Calculated properties

Sn at the (10-11)[1-210] symmetric tilt grain boundary in hcp Ru, one solute atom per 0.66 nm² | DFT (r2SCAN) (remark: not checked against measurements) | energy change on moving the solute from a substitutional site in bulk Ru to its most stable site on either fracture surface -2.69 eV